First-principles data

Crystal; Symmetry; Case; Theory; Remark; Result
H3KO2; P21/c, #14; point defect Vac_H⁰ (site 1 of 3), 24-atom supercell, elemental reference states; TM; doubtful: it includes the strain energy of another functional's geometry; defect formation energy 2.66 eV
Ag5Pd6Sn; P2/m, #10; point defect Vac_Pd⁰ (next to 6 Ag, 4 Pd and 2 Sn), 24-atom supercell, elemental reference states; PBEsol; -; defect formation energy 1.14 eV
Al2HfPd4Ti; P-6m2, #187; -; vdW-DF3-opt1; -; density of states within about 0.2 eV of the Fermi level 0.669 states/eV per atom
Al2SSe2; P1, #1; -; PET-MAD-S 1.6 (machine-learned potential); -; volume 24.2 Å³ per atom